Simulation summary

ωB97M-V//ωB97X-D3(BJ) predicts that gaseous RhH⁻ (doublet, anion of: rhodium monohydride) has a quartet–doublet electronic energy gap (EQ − ED) of 0.65 eV. PBE0-D3(BJ)//ωB97X-D3(BJ) gives gaseous Ta(OEt)2 (name: diethoxotantalum) (remark: a ground state's spin is unsure) a quartet–doublet electronic energy gap (EQ − ED) of -0.06 eV. B2GP-PLYP-D3(BJ)//ωB97X-D3(BJ) gives gaseous MoOCl(NEtMe)⁻ (doublet, anion of: chloro(ethylmethylamido)oxomolybdenum) a quartet–doublet electronic energy gap (EQ − ED) of 0.29 eV. PBE0-D3(BJ)//ωB97X-D3(BJ) predicts that gaseous IrCl2(OH)⁺ (doublet, cation of: dichloro(hydroxo)iridium) has a quartet–doublet electronic energy gap (EQ − ED) of 0.37 eV.